Compound, Symmetry, Functional, Result
YbIrF7, No. 4, r2SCAN, magnetic moment at the Yb site 0.90 Bohr magnetons; magnetic moment at the Ir site 0.53 Bohr magnetons
Ce2GdPt3Pb3, No. 38, r2SCAN, magnetic moment at the Ce site 1.00 Bohr magnetons; magnetic moment at the Gd site 7.09 Bohr magnetons
U3TiSb5, P63/mcm, r2SCAN+rVV10, magnetic moment at the U site 2.49 Bohr magnetons; magnetic moment at the Ti site 0.31 Bohr magnetons
EuAl2Te4, P4/nbm, r2SCAN+rVV10, magnetic moment at the Eu site 6.96 Bohr magnetons
PuP2ClO8, C2/m, r2SCAN, magnetic moment at the Pu site 3.40 Bohr magnetons; magnetic moment at the Cl site -0.15 Bohr magnetons
RbCo2PdBr8, P-1, r2SCAN+U+rVV10, magnetic moment at the Co site 2.54 Bohr magnetons; magnetic moment at the Pd site -0.47 Bohr magnetons
ZrFe5B2, No. 71, r2SCAN, magnetic moment at the Zr site -0.23 Bohr magnetons; magnetic moment at the B site -0.18 Bohr magnetons
double perovskite La2MgRhO6, -, r2SCAN, magnetic moment at the Rh site 0.51 Bohr magnetons
ScRu4ZnGa2, No. 123, r2SCAN, magnetic moment at the Sc site -0.07 Bohr magnetons; magnetic moment at the Ru site 0.49 Bohr magnetons
Li4InTcO6, C2, r2SCAN, magnetic moment at the Tc site 1.12 Bohr magnetons
MnPdCu4, No. 12, r2SCAN, magnetic moment at the Mn site 3.99 Bohr magnetons; magnetic moment at the Pd site 0.13 Bohr magnetons
Cu2CrTi3S8, No. 166, r2SCAN, magnetic moment at the Ti site 0.19 Bohr magnetons
Nb2CrSi2, No. 127, r2SCAN, magnetic moment at the Nb site -0.19 Bohr magnetons; magnetic moment at the Cr site 2.76 Bohr magnetons
Ba3Fe2ZrO9, P-3m1, r2SCAN+U, magnetic moment at the Fe site 3.57 Bohr magnetons
Li2AgUCl8, P-1, r2SCAN+U, magnetic moment at the U site 1.13 Bohr magnetons
V6MoFe5, No. 71, r2SCAN, magnetic moment at the Mo site 0.58 Bohr magnetons
Ag2MgGaS4, I-4, r2SCAN, magnetic moment at the S site 0.06 Bohr magnetons
FeCoIr3, No. 160, r2SCAN, magnetic moment at the Fe site 3.05 Bohr magnetons; magnetic moment at the Co site -2.04 Bohr magnetons
CsRbEu2Bi2, No. 99, r2SCAN+rVV10, magnetic moment at the Eu site 6.94 Bohr magnetons
K2UBr4F2, No. 12, r2SCAN+U, magnetic moment at the U site 1.59 Bohr magnetons; magnetic moment at the F site -0.04 Bohr magnetons
ScNiRu2C, No. 123, r2SCAN, magnetic moment at the Sc site -0.07 Bohr magnetons; magnetic moment at the Ni site 0.41 Bohr magnetons; magnetic moment at the Ru site 0.33 Bohr magnetons
Tl2Cu2MnS4, No. 12, r2SCAN, magnetic moment at the Mn site 3.72 Bohr magnetons
Th3P4-type Ce3S4, -, r2SCAN, magnetic moment at the Ce site 1.16 Bohr magnetons
C4H8Cl2CoO2, No. 15, r2SCAN+rVV10, magnetic moment at the Co site 2.55 Bohr magnetons; magnetic moment at the O site 0.03 Bohr magnetons; magnetic moment at the Cl site 0.09 Bohr magnetons